{"formula": "CdFeF4", "sg": "I4/mcm", "xc": "r²SCAN+U", "maximum local magnetic moment [Bohr magnetons]": 3.48, "magnetization [T]": 0.00, "ferromagnetic stabilization energy relative to the lowest competing magnetic order [meV per magnetic atom]": -2.6}
{"formula": "Co1 Fe1 Ge1 Rh1", "sg": "F-43m, No. 216", "xc": "r²SCAN", "maximum local magnetic moment [Bohr magnetons]": 3.27, "magnetization [T]": 1.29, "abs((N_↑ − N_↓)/(N_↑ + N_↓)) at E_F [%]": 44, "ferromagnetic stabilization energy relative to the lowest competing magnetic order [meV per magnetic atom]": 147}
{"formula": "Fe3 Mn3 P4 Ti1", "sg": "P-6m2, No. 187", "xc": "r²SCAN", "maximum local magnetic moment [Bohr magnetons]": 2.86, "magnetization [T]": 1.16, "abs((N_↑ − N_↓)/(N_↑ + N_↓)) at E_F [%]": 15, "ferromagnetic stabilization energy relative to the lowest competing magnetic order [meV per magnetic atom]": 5}
{"formula": "Co1 F4 K1", "sg": "Cmc2_1, No. 36", "xc": "r²SCAN", "maximum local magnetic moment [Bohr magnetons]": 2.98, "magnetization [T]": 0.00, "ferromagnetic stabilization energy relative to the lowest competing magnetic order [meV per magnetic atom]": -98}
{"formula": "B6 Cr2 U1", "sg": "Immm, No. 71", "xc": "r²SCAN", "maximum local magnetic moment [Bohr magnetons]": 1.46, "magnetization [T]": 0.00, "abs((N_↑ − N_↓)/(N_↑ + N_↓)) at E_F [%]": 0.0, "ferromagnetic stabilization energy relative to the lowest competing magnetic order [meV per magnetic atom]": -13}
{"formula": "lanthanum diiodide", "sg": "P-3m1, No. 164", "xc": "r²SCAN+rVV10", "maximum local magnetic moment [Bohr magnetons]": 0.04, "magnetization [T]": 0.01, "abs((N_↑ − N_↓)/(N_↑ + N_↓)) at E_F [%]": 7, "ferromagnetic stabilization energy relative to the lowest competing magnetic order [meV per magnetic atom]": 0.0}
{"formula": "B1 Cr2 P1 S6", "sg": "P2_1/m, No. 11", "xc": "PBE", "maximum local magnetic moment [Bohr magnetons]": 2.48, "magnetization [T]": 0.00, "ferromagnetic stabilization energy relative to the lowest competing magnetic order [meV per magnetic atom]": -148}
{"formula": "YbF3", "sg": "Pnma", "xc": "r²SCAN", "remark": "the magnetic order is undecided", "maximum local magnetic moment [Bohr magnetons]": 0.98, "magnetization [T]": 0.25, "ferromagnetic stabilization energy relative to the lowest competing magnetic order [meV per magnetic atom]": 0.0}
{"formula": "Cr1 Cu1 Se4 Zr1", "sg": "Cm, No. 8", "xc": "r²SCAN+rVV10", "maximum local magnetic moment [Bohr magnetons]": 2.94, "magnetization [T]": 0.00, "ferromagnetic stabilization energy relative to the lowest competing magnetic order [meV per magnetic atom]": -1}
{"formula": "AgMn2O4", "sg": "C2/c", "xc": "r²SCAN", "maximum local magnetic moment [Bohr magnetons]": 3.24, "magnetization [T]": 0.00, "ferromagnetic stabilization energy relative to the lowest competing magnetic order [meV per magnetic atom]": -41}
{"formula": "Bi3 Mn1 O1 Sr4", "sg": "P4/nmm, No. 129", "xc": "r²SCAN", "maximum local magnetic moment [Bohr magnetons]": 4.25, "magnetization [T]": 0.00, "abs((N_↑ − N_↓)/(N_↑ + N_↓)) at E_F [%]": 0.0, "ferromagnetic stabilization energy relative to the lowest competing magnetic order [meV per magnetic atom]": -46}
{"formula": "Tl4Fe3Cl12", "sg": "C2/m", "xc": "r²SCAN+U+rVV10", "maximum local magnetic moment [Bohr magnetons]": 3.98, "magnetization [T]": 0.00, "ferromagnetic stabilization energy relative to the lowest competing magnetic order [meV per magnetic atom]": -77}
{"formula": "Ag6V2F9", "sg": "P-1", "xc": "r²SCAN+U", "remark": "the magnetic order is undecided", "maximum local magnetic moment [Bohr magnetons]": 1.51, "magnetization [T]": 0.19, "abs((N_↑ − N_↓)/(N_↑ + N_↓)) at E_F [%]": 68, "ferromagnetic stabilization energy relative to the lowest competing magnetic order [meV per magnetic atom]": 7}
{"formula": "Pa3 Ru3 Th4", "sg": "Cmcm, No. 63", "xc": "r²SCAN", "remark": "the magnetic order is undecided", "maximum local magnetic moment [Bohr magnetons]": 0.27, "magnetization [T]": 0.05, "abs((N_↑ − N_↓)/(N_↑ + N_↓)) at E_F [%]": 8, "ferromagnetic stabilization energy relative to the lowest competing magnetic order [meV per magnetic atom]": 0.0}
{"formula": "Au1 F4 Ni1", "sg": "P2/m, No. 10", "xc": "r²SCAN+U", "maximum local magnetic moment [Bohr magnetons]": 1.73, "magnetization [T]": 0.00, "ferromagnetic stabilization energy relative to the lowest competing magnetic order [meV per magnetic atom]": -1}
{"formula": "Mn2 O4 Sr1", "sg": "Ama2, No. 40", "xc": "PBE+U", "maximum local magnetic moment [Bohr magnetons]": 3.38, "magnetization [T]": 0.00, "ferromagnetic stabilization energy relative to the lowest competing magnetic order [meV per magnetic atom]": -5}